DFT-PBEsol gives a (100)-oriented surface of orthorhombic Si$_2$CGe (No. 31) (11.7 Å thin film) (remark: doubtful: it includes the strain energy of another functional's geometry) an E$_{surf}$ of 0.67 J/m².
DFT-r2SCAN predicts that a (0001)-oriented surface of hexagonal sodium antimonide (9.5 Å thin film) has an E$_{surf}$ of 0.30 J/m².
DFT-r2SCAN gives a (110)-oriented surface of zinc-blende boron nitride (16.7 Å thin film) (remark: doubtful: it includes the strain energy of another functional's geometry) an E$_{surf}$ of 2.95 J/m².
MACE-MPA-0 (machine-learned potential) gives a (100)-oriented surface of tetragonal Sr$_2$HfSnO$_6$ (No. 87) (5.8 Å thin film) an E$_{surf}$ of 1.03 J/m².
DFT-PBE predicts that a (101)-oriented surface of tetragonal PdNi$_2$ (No. 139) (7.7 Å thin film) has an E$_{surf}$ of 1.84 J/m².
WC gives a (0001)-oriented surface of Na3As-type rubidium arsenide (10.9 Å thin film) (remark: doubtful: it includes the strain energy of another functional's geometry) an E$_{surf}$ of 0.29 J/m².
DFT-PBE gives a (10$\bar{1}$0)-oriented surface of hexagonal SnGe (No. 194) (7.1 Å thin film) (remark: doubtful) an E$_{surf}$ of 0.42 J/m².
DFT-PBEsol predicts that a (110)-oriented surface of tetragonal MgZnO$_2$ (No. 123) (10.6 Å thin film) has an E$_{surf}$ of 0.87 J/m².
PET-OMat-S (machine-learned potential) gives a (001)-oriented surface of tetragonal Fe$_3$Co$_2$ (No. 139) (14.1 Å thin film) an E$_{surf}$ of 2.69 J/m².
PW91 predicts that a (10$\bar{1}$0)-oriented surface of zinc oxide (11.2 Å thin film) (remark: doubtful: it includes the strain energy of another functional's geometry) has an E$_{surf}$ of 0.94 J/m².
DFT-r2SCAN predicts that a (010)-oriented surface of orthorhombic Pt$_2$GeSi (No. 26) (17.9 Å thin film) has an E$_{surf}$ of 1.80 J/m².
MS2 gives a (010)-oriented surface of monoclinic Al$_4$P$_3$As (No. 8) (9.8 Å thin film) (remark: doubtful: it includes the strain energy of another functional's geometry) an E$_{surf}$ of 1.01 J/m².
DFT-r2SCAN predicts that a (010)-oriented surface of monoclinic Pb$_3$Se$_2$Te (No. 12) (20.2 Å thin film) (remark: doubtful: it includes the strain energy of another functional's geometry) has an E$_{surf}$ of 0.38 J/m².
Experimentally, SiO2 (phase not stated) has a mean surface energy of 0.287 J/m². DFT-PBEsol gives a (001)-oriented surface of stishovite (silica) (5.4 Å thin film) an E$_{surf}$ of 1.28 J/m².
DFT-PBEsol predicts that a (001)-oriented surface of orthorhombic FeCo$_2$ (No. 63) (4.1 Å thin film) has an E$_{surf}$ of 2.45 J/m².
MACE-MPA-0 (machine-learned potential) predicts that a (10$\bar{1}$0)-oriented surface of hexagonal SnSiC$_2$ (No. 186) (14.5 Å thin film) has an E$_{surf}$ of 0.98 J/m².
DFT-PBEsol predicts that a (110)-oriented surface of antifluorite potassium oxide (9.0 Å thin film) has an E$_{surf}$ of 0.34 J/m².
DFT-PBEsol predicts that a (11$\bar{2}$0)-oriented surface of hexagonal Cs$_2$GeCS (No. 187) (5.4 Å thin film) (remark: doubtful: the cells may differ in a second way, such as a distortion that only some of them made, so their differences needn't come from the stated change) has an E$_{surf}$ of -0.38 J/m².
LDA (VWN) predicts that a (110)-oriented surface of tetragonal Ti$_2$Ag (No. 139) (4.0 Å thin film) (remark: doubtful: it includes the strain energy of another functional's geometry) has an E$_{surf}$ of 2.02 J/m².
PET-MAD-S 1.6 (machine-learned potential) gives a (001)-oriented surface of rock-salt lead selenide (No. 225) (9.1 Å thin film) an E$_{surf}$ of 0.31 J/m².
Experiment gives Cu (Fm-3m) a mean surface energy of 1.67 J/m² (near melting point). DFT-PBE gives the (001) surface of Cu (Fm-3m) (3.6 Å film) an E$_{surf}$ of 1.44 J/m².
EAM (force field) predicts that the (001) surface of TiMo (P21/m) (5.1 Å film) has an E$_{surf}$ of 1.68 J/m².
DFT-r2SCAN gives a (110)-oriented surface of titanium nitride (7.4 Å thin film) (remark: doubtful: it includes the strain energy of another functional's geometry) an E$_{surf}$ of 3.04 J/m².
PET-OMat-S+D3(BJ) (machine-learned potential) gives a (11$\bar{2}$0)-oriented surface of trigonal Cd$_3$ZnSe$_2$Te$_2$ (No. 156) (8.9 Å thin film) an E$_{surf}$ of 0.29 J/m².